Computed values

1. Ba-doped orthorhombic Pbcn HfO$_{2}$ with 6.25% of cation sites doped and charge-compensating O vacancies on 3.12% of O sites, on a (111) polar-phase template at +2% epitaxial strain, in its own energetically favored orientation, one Hf$_{30}$Ba$_{2}$O$_{62}$ quasirandom configuration: HSE06 on r2SCAN+rVV10 geometries (remark: not checked against measurements) relative energy (polar Pca2_1 film = 0) 22.1 meV per formula unit